First-principles data

An N atom (in a molecule with no bond to the surface; bonded to 2 C and Hf; one of 3 alike) of intact adsorbed HfCp(NMe2)3 on amorphous SiO$_2$ with 4.1 OH groups/nm² (0.69 nm⁻² coverage) was studied in HSE06 ΔSCF on r2SCAN+rVV10 geometries (remark: not checked against measurements; one small patch, and a learned potential made the glass; the surface is metastable, as it has a lower form; at best metastable, as a reacted form is lower), where its nitrogen 1s binding energy relative to that of N bonded to 2 C and one Hf in cyclopentadienyl tris(dimethylamino)hafnium vapour equals 0.52 eV.
Within PBEsol ΔSCF on r2SCAN+rVV10 geometries, an N atom (in C4H12NSi; bonded to 2 C and Si; accepting an H bond from N) of the adsorbed product of the step N-H* + SiMe2(NMe2)2 → N-SiMe2(NMe2)* + HNMe2 on β-Si3N4(0001) with 6.0 NH2 and 6.0 NH per nm² (coverage 0.67 per nm²) (remark: not checked against measurements; the product may have lower forms) is found to have a N 1s photoemission peak shift on the binding-energy scale, taking N coordinated to 2 C and one Si in vapor-phase SiMe2(NMe2)2 as zero of -1.00 eV.
The B–N complex (B$_{Si}$–N$_{Si}$) in diamond cubic elemental silicon (charge 0, atom: N with 3 Si at 1.84 Å, part of the defect) was studied in PBEsol ΔSCF on r2SCAN geometries (remark: such values missed their lab check; one k-point can split like atoms by about 0.3 eV), where its N 1s BE shift referenced to the nitrogen-on-silicon defect with charge -1 equals 0.58 eV.